Calculations on CrTiMoO6 in P-421m, tetragonal with r2SCAN+U yield a V/N of 10.6 A^3/atom.
With r2SCAN, we obtain for Ti2In2N in R-3m, rhombohedral a crystal density of 6.84 g/cm³, an E_compound − E_competing phases of 35 meV atom⁻¹, an energy of cohesion of 4.72 eV atom⁻¹ and an electronic DOS g(EF) of 0.56 per eV per atom.
With r2SCAN, we obtain for TlYbZnCl7 in P-1 a maximum local moment m_max of 0.86 μB, a spontaneous magnetization of 0.00 T and an energy advantage of parallel spin alignment over the best alternative arrangement of -2 meV per magnetic atom.
Calculations on TcCCl7 in P-1, triclinic with r2SCAN+rVV10 yield a crystal density of 2.81 g/cm³, an E_compound − E_competing phases of 6 meV atom⁻¹ and an energy of cohesion of 3.32 eV atom⁻¹.
Calculations on zinc-blende BeS in F-43m with r2SCAN+rVV10 yield a rigidity modulus of 70 GPa and a modulus of elasticity in tension of 170 GPa.
Calculations on PbNi2SnO6 in R3, rhombohedral with r2SCAN+U yield a total magnetic moment per atom of 0.00 Bohr magnetons per atom.
With a study of an altermagnet's splitting in HSE06 (with r2SCAN+U's k-mesh correction), we obtain for LiFe2O3 in Pnna, orthorhombic (remark: from a coarse k-mesh) a mean altermagnetic spin-splitting energy calculated with the HSE06 hybrid functional of 0.480 eV.
With r2SCAN+U, we obtain for AgFeF5 in C2/c, monoclinic a maximum local moment m_max of 4.01 μB, a spontaneous magnetization of 0.00 T and an energy advantage of parallel spin alignment over the best alternative arrangement of -134 meV per magnetic atom.